Ca2AlGeAs [P-1], neutral Al vacancy, 30-atom cell, from the pure elements; PET-OMAD-S (machine-learned potential); ΔEf 1.57 eV
HfCoSi [P4/nmm], neutral Hf vacancy, 24-atom cell, from the pure elements; TM (remark: doubtful: it includes the strain energy of another functional's geometry); ΔEf 4.72 eV
La3InO3 [C2/m], neutral La vacancy (site 1 of 3), 28-atom cell, from the pure elements; SevenNet-0 (machine-learned potential); ΔEf 2.53 eV
Ta3TiC2Sn2 [P3m1], neutral N interstitial, 32-atom cell, from the pure elements; DFT (LDA) (remark: doubtful: it includes the strain energy of another functional's geometry); ΔEf 0.56 eV
tetragonal YNb2Pd9 [P4/mmm, No. 123], neutral Nb vacancy defect (VNb), 24-atom cell, chemical potentials of the pure elements; DFT-PBEsol; ΔEf 1.28 eV
cubic Hf4BC3 [Pm-3m, No. 221], neutral C interstitial (C_i), 32-atom cell, chemical potentials of the pure elements; DFT-PBEsol; ΔEf 0.73 eV
rhombohedral Rb2KAu3Bi2 [R-3m, No. 166], neutral Au vacancy defect (VAu), 32-atom cell, chemical potentials of the pure elements; r2SCAN+D4+SOC (remark: doubtful: it includes the strain energy of another functional's geometry); ΔEf 0.45 eV
monoclinic MoVS2Se2 [Pm, No. 6], neutral Se vacancy defect (Va_Se) (site 1 of 4), 24-atom cell, chemical potentials of the pure elements; DFT (LDA) (remark: doubtful: it includes the strain energy of another functional's geometry); ΔEf 1.81 eV